Task: estimate the r2SCAN result for an O atom (bonded to 1 In, 1 Ga and 1 Zn; to 2 In, 1 Ga and 1 Zn without the defect; 2.83 Å from the defect) at an O vacancy (charge 0; the missing O was bonded to 1 In, 1 Ga and 1 Zn; nearest metals Zn at 1.5 Å, In at 1.6 Å, Ga at 2.6 Å, Ga at 3.3 Å and In at 3.7 Å) in a-InGaZnO4 model prepared by cooling at 3 K/ps (remark: not checked against measurements; a learned potential made the glass; with the core hole its sign may differ).
Answer: initial-state O 1s core-level binding energy shift relative to the O average in the defect-free film -0.45 eV and initial-state chemical shift of the O 1s XPS binding energy from the same atom's defect-free value 0.06 eV

Task: estimate the r2SCAN result for an O atom (bonded to 3 In and 1 Ga; 3.58 Å from the defect) at an O vacancy holding two H (charge 0; as two H on metals; the missing O was bonded to 1 In and 2 Zn; nearest metals Zn at 1.9 Å, In at 2.1 Å, Zn at 2.1 Å, Zn at 2.8 Å and Zn at 3.0 Å) in amorphous In-Ga-Zn oxide (In:Ga:Zn = 5:1:6) (remark: not checked against measurements; a learned potential made the glass; includes a lasting rearrangement of the glass; with the core hole its sign may differ).
Answer: initial-state O 1s core-level binding energy shift relative to the O average in the defect-free film 0.16 eV and initial-state chemical shift of the O 1s XPS binding energy from the same atom's defect-free value -0.02 eV

Q: What does r2SCAN give for an O atom (bonded to 3 In and 1 Zn; 3.30 Å from the defect) at an O vacancy (charge +2; the missing O was bonded to 2 In and 2 Zn; nearest metals In at 2.4 Å, In at 2.5 Å, Zn at 2.5 Å, Zn at 2.9 Å and Zn at 2.9 Å) in non-crystalline In-Zn oxide of metal composition In:Zn = 1:3 (remark: not checked against measurements; a learned potential made the glass; without the cell's charged background, about 0.2 eV higher per unit of positive charge; with the core hole its sign may differ)?
A: The initial-state O 1s core-level binding energy shift relative to the O average in the defect-free film is 0.10 eV and the initial-state chemical shift of the O 1s XPS binding energy from the same atom's defect-free value is 0.04 eV.

Task: estimate the r2SCAN result for an O atom (neighbours In at 2.06 Å (which has 5 O), In at 2.07 Å (5 O), In at 2.07 Å (6 O); 2.51 Å from the defect) at an O vacancy (charge 0; the missing O was bonded to 4 In; nearest metals In at 1.9 Å, In at 2.0 Å, In at 2.4 Å, In at 2.5 Å and In at 3.6 Å) in amorphous form of In2O3 (remark: not checked against measurements; a learned potential made the glass; it may ionize in a larger cell; with the core hole its sign may differ).
Answer: initial-state O 1s core-level binding energy shift relative to the O average in the defect-free film -0.03 eV and initial-state chemical shift of the O 1s XPS binding energy from the same atom's defect-free value 0.49 eV